Within WC, TiSiO4 [C2] (-1% biaxial strain in the (010) plane) is found to have a calculated smallest direct gap of 3.514 eV.